Calculated properties

Compound; Symmetry; System; Functional; Remark; Result; expt.
InN5Sc2Y2; #12; -; LDA; -; "calculated maximum gap around the Fermi energy 0.663 eV; calculated E_LUMO − E_HOMO 0.663 eV"; -
Co2FeNi2Pd3; #6; -; vdW-DF-cx; -; calculated band gap 0.00 eV; -
3C-silicon carbide; #216; -; LDA; -; "speed of sound (longitudinal, polycrystalline) 12.18 km/s; S-wave velocity of the polycrystalline material 7.677 km/s; Debye temperature derived from elastic moduli 1159 K"; "longitudinal speed of sound 11.2 km/s (cubic), Debye temperature 1200 K (3C, 300 K); SiC (phase not stated): transverse speed of sound 7.8 km/s (ceramic, armour-grade tile, density 3.154 g/cm3, ultrasonic)"
ordered GeSe0.5Te0.5(010) surface; #8; film thickness 6.1 Å; HSE06@PBE; -; calculated E_g^dir 1.283 eV; -
ordered Zr0.5Ti0.5C(11-20) surface; #166; film thickness 4.8 Å; r²SCAN; doubtful: it includes the strain energy of another functional's geometry; surface formation energy 3.59 J/m^2; -
GeSe6Sn2; #162; neutral selenium-site vacancy (VSe), 27 atoms per supercell, pure elements as reference; rev-vdW-DF2; doubtful; formation energy 0.61 eV; -
Ga2AlAs3; Imm2; -; LDA; doubtful: it includes the strain energy of another functional's geometry; E_form -0.36 eV atom⁻¹; -
GeSiW(100) surface; #107; film thickness 8.1 Å; PBEsol; -; DOS within ~0.2 eV of E_F 0.552 states/eV per atom; -